First-principles data

CH2OH adsorbed on I-precovered Mo(321) with 6.3 I atoms per nm², slab area 1.11 × 10⁻¹⁴ cm² per cell | rev-vdW-DF2 | minimum bond length from adsorbed-species carbon to surface molybdenum 2.39 Å | minimum bond length from adsorbed-species oxygen to surface molybdenum 2.13 Å | carbon–hydrogen bond length in the adsorbate 1.10 Å | carbon–oxygen bond length in the adsorbate 1.49 Å | oxygen–hydrogen bond length in the adsorbate 0.98 Å